DFT results

With DFT (PBEsol), we obtain for hexagonal Ti5In (P-62m) (remark: without LO-TO splitting) a highest zone-center phonon of 253 cm⁻¹.

With PET-OMAD-S (machine-learned potential), we obtain for orthorhombic CaMgAuIn (Cmc21) (remark: without LO-TO splitting) a highest zone-center phonon of 236 cm⁻¹.

With SevenNet-0 (machine-learned potential), we obtain for rhombohedral Sc4PtNi2Au (R-3m) (remark: without LO-TO splitting) a highest zone-center phonon of 174 cm⁻¹.

Calculations on tetragonal ZrPd7As2 (I4/mmm) with DFT (PBEsol) (remark: without LO-TO splitting) yield a highest zone-center phonon of 230 cm⁻¹.

With DFT (PBEsol), we obtain for CdSn4Te5 (I4) (remark: without LO-TO splitting) a highest zone-center phonon of 110 cm⁻¹.

With DFT (LDA), we obtain for tetragonal BaCaZn (I4mm) (remark: without LO-TO splitting) a highest zone-center phonon of 161 cm⁻¹.

Calculations on FeCoSi (P-62m) with DFT (PBEsol) (remark: without LO-TO splitting) yield a highest zone-center phonon of 501 cm⁻¹.

With DFT (PBEsol), we obtain for orthorhombic Sc7Co2Se2 (Imm2) (remark: without LO-TO splitting) a highest zone-center phonon of 268 cm⁻¹.

Calculations on Ni3In (I4/mmm) with DFT (PBEsol) (remark: without LO-TO splitting) yield a highest zone-center phonon of 261 cm⁻¹.

With SevenNet-l3i5 (machine-learned potential), we obtain for hexagonal NbPtGe (P-6m2) (remark: without LO-TO splitting) a highest zone-center phonon of 232 cm⁻¹.

With DFT (PBEsol), we obtain for rhombohedral Ga4AlPSb4 (R3m) (remark: without LO-TO splitting) a highest zone-center phonon of 415 cm⁻¹.

With PET-OMAD-S+D3(BJ) (machine-learned potential), we obtain for triclinic AuAlClBr3 (P1) (remark: without LO-TO splitting) a highest zone-center phonon of 495 cm⁻¹.

Calculations on trigonal HfNbWC3 (P3m1) with PET-MAD-S 1.6 (machine-learned potential) (remark: without LO-TO splitting) yield a highest zone-center phonon of 635 cm⁻¹.

Calculations on rhombohedral Li4BaAs2 (R-3m) with SevenNet-l3i5 (machine-learned potential) (remark: without LO-TO splitting) yield a highest zone-center phonon of 355 cm⁻¹.

With PET-OMat-S (machine-learned potential), we obtain for monoclinic Sc3Te2S2 (C2/m) (remark: without LO-TO splitting) a highest zone-center phonon of 285 cm⁻¹.

With MACE-MPA-0 (machine-learned potential), we obtain for IrPd2Te6 (P-31m) (remark: without LO-TO splitting) a highest zone-center phonon of 160 cm⁻¹.

With PET-MAD-S 1.6 (machine-learned potential), we obtain for HfTaSi (P4/nmm) (remark: without LO-TO splitting) a highest zone-center phonon of 353 cm⁻¹.

With DFT (PBEsol), we obtain for trigonal TiMn2O6 (P-31m) (remark: not the ground state; without LO-TO splitting) a highest zone-center phonon of 747 cm⁻¹.

Calculations on Ag3Cu2Al3 (R3m) with DFT (PBEsol) (remark: without LO-TO splitting) yield a highest zone-center phonon of 322 cm⁻¹.

Calculations on orthorhombic TaRu6Ga5 (Cmmm) with PET-MAD-S 1.6 (machine-learned potential) (remark: without LO-TO splitting) yield a highest zone-center phonon of 242 cm⁻¹.

Calculations on rhombohedral HgBiAs (R3m) with PET-OMAD-S (machine-learned potential) (remark: without LO-TO splitting) yield a highest zone-center phonon of 157 cm⁻¹.

With DFT (PBEsol), we obtain for tetragonal La2Ni2O5 (P42/m) (remark: without LO-TO splitting) a highest zone-center phonon of 588 cm⁻¹.

Calculations on tetragonal HfTi2Ge2 (P4/mbm) with DFT (PBEsol) (remark: without LO-TO splitting) yield a highest zone-center phonon of 305 cm⁻¹.

With DFT (r2SCAN), we obtain for monoclinic Au3Ag2CuIn2 (Cm) (remark: without LO-TO splitting) a highest zone-center phonon of 179 cm⁻¹.